Simulation summary

With r²SCAN, we obtain for S_P-Hᵢ in cubic InP (F4̄3m, cubic) (defect charge of 0) (remark: such values missed their lab check, which had only other elements; one k-point can split like atoms by about 0.3 eV) an initial-state In 3d core-level binding energy shift relative to the pristine crystal for an atom 0.6 Å from the defect center of -0.33 eV, an initial-state P 2p core-level binding-energy shift relative to the perfect crystal, averaged over 3 atoms 2.6 Å from the defect center of -0.14 eV, an initial-state In 3d core-level binding-energy shift relative to the perfect crystal, averaged over 3 atoms 4.1 Å from the defect center of -0.12 eV, an initial-state In 3d core-level binding-energy shift relative to the perfect crystal, averaged over 3 atoms 4.2 Å from the defect center of 0.37 eV, an initial-state ΔEB(P 2p) w.r.t. perfect crystal (avg. of 3 atoms at r = 4.9 Å from defect center, lower-valued of 2 site types at this r) of -0.12 eV and an initial-state P 2p core-level binding energy shift relative to the pristine crystal for an atom 4.9 Å from the defect center (higher value of 2 inequivalent site types at that distance) of 0.08 eV.